According to r²SCAN, Cd2SiO4 [I-42m, #121] has a softest optical mode frequency at q = 0 (negative if unstable) of 94.38 1/cm, a mean high-frequency relative permittivity of 3.132, a n_avg (long-wavelength limit, mean over directions) of 1.770 and a birefringence n_∥ − n_⊥ relative to the optic axis of -0.041. In the lab, Cd2SiO4 (Fddd) shows a size of the birefringence of 0.014 (at 589 nm). According to GGA-PBEsol, Ta2NbIr [Fm-3m, #225] has a formation enthalpy of -0.4 eV/atom. At the DD-r2SCANH level, wurtzite CdS (external pressure of 1.5 GPa) shows a theoretical band gap of 2.6 eV. Experiment gives CdS (wurtzite, P63mc) at ambient pressure a band gap of 2.5 eV. According to TPSS, Y2Pt2Zn [Immm, #71] has a near-Fermi-level density of states (DOS, window half-width ≈ 0.2 eV) of 0.666 states/eV per atom. According to DFT-LDA, Li4HF3 [Pm-3m, #221] (shear strain of +1.5% between the [110] and [001] directions) has an E_strain of 0.357 meV per atom and a shear stress of 0.966 GPa. At the optB86b-vdW level, Ba4Te3Se [Pm-3m] shows an average volume per atom of 41 Å^3/atom. At the LAK level, BeCu2SnTe4 [I-42m, #121] (remark: doubtful: it includes the strain energy of another functional's geometry) shows a formation enthalpy of -0.2 eV/atom. At the GGA-PBEsol level, InGa4P2As3 [R3m, #160] (-1.2% isotropic strain within the (0001) plane) (remark: without LO-TO splitting) shows a highest-frequency Γ mode without LO–TO splitting of 371 1/cm. At the r²SCAN level, Cs2MgSiS4 [I-42m, #121] shows a formation enthalpy of -1.3 eV/atom. At the SevenNet-l3i5 (machine-learned potential) level, Cu2SiS3 [Cmc2_1, #36] (-1% [100] uniaxial strain) shows an average volume per atom of 18 Å^3/atom. At the HSE06+D3(BJ) level, MoVS2Se2 [P3m1] shows an incompressibility of 67 GPa. According to GGA-PBEsol, trigonal silver fulminate (AgNCO) [R-3, #148] (external pressure of 12 GPa) has a theoretical lowest direct band-gap energy E_dir of 2.777 eV.